DFT results

r²SCAN+rVV10 predicts that the reaction Zr* + 4 F* + 4 CF3COOH(g) → Zr vacancy + Zr(CF3COO)4(g) + 4 HF(g) at a top Zr atom (originally bonded to 6 F; already out on the surface, 6.4 Å from its lattice site) on m-ZrO2(-111) fluorinated to 18.0 F per nm² (in a rebuilt form of the surface, 1.33 nm² cell) (remark: this method missed its lab check on which materials etch; the surface has many rebuilt forms, and lower ones may exist; the surface is metastable, as it has a lower form) has an overall reaction energy per atom removed of 3.28 eV.
HSE06-D3(BJ)//r²SCAN+rVV10 gives the reaction Zr* + 4 F* + 3 iPrOH(g) → ZrF(OiPr)3(g) + 3 HF(g) at the added Zr atom (originally bonded to 6 F) on β-ZrF4(100) with one added ZrF4 unit (1.54 nm² cell) (remark: r2SCAN+rVV10 missed its lab check on which materials etch) an overall reaction energy per atom removed of 2.69 eV.
RPBE//r²SCAN+rVV10 predicts that the reaction Sn* + 4 F* + NH3(g) → Sn vacancy + SnF3(NH2)(g) + HF(g) at a top Sn atom (originally bonded to 6 F) on SnF4(001) surface (1.65 nm² cell) (remark: r2SCAN+rVV10 missed its lab check on which materials etch) has an overall reaction energy per atom removed of 1.79 eV.
r²SCAN+rVV10 predicts that the reaction Al* + 3 F* + 2 CH3SH(g) → Al vacancy + AlF(SCH3)2(g) + 2 HF(g) at a top Al atom (originally bonded to 6 F) on α-AlF3(01-12), six-coordinated site (1.92 nm² cell) (remark: this method missed its lab check on which materials etch) has an overall reaction energy per atom removed of 7.25 eV.
RPBE//r²SCAN+rVV10 gives the reaction Al* + 3 F* + 2 NH3(g) → Al vacancy + AlF(NH2)2(g) + 2 HF(g) at a top Al atom (originally bonded to 3 F and 3 O) on F-terminated α-Al2O3(0001) (10.2 F/nm²) (in a rebuilt form of the surface, 1.37 nm² cell) (remark: r2SCAN+rVV10 missed its lab check on which materials etch; the surface has many rebuilt forms, and lower ones may exist) an overall reaction energy per atom removed of 4.64 eV.
RPBE//r²SCAN+rVV10 predicts that the reaction La* + 3 Cl* + 2 CH3SH(g) → La vacancy + LaCl(SCH3)2(g) + 2 HCl(g) at a top La atom (originally bonded to 8 Cl) on LaCl3(10-10) (1.96 nm² cell) (remark: r2SCAN+rVV10 missed its lab check on which materials etch) has an overall reaction energy per atom removed of 3.99 eV.
ωB97M-V//r²SCAN+rVV10 gives the reaction La* + 3 F* + 3 CF3COOH(g) → La vacancy + La(CF3COO)3(g) + 3 HF(g) at a top La atom (originally bonded to 9 F) on LaF3(0001) surface (1.33 nm² cell) (remark: r2SCAN+rVV10 missed its lab check on which materials etch) an overall reaction energy per atom removed of 6.02 eV.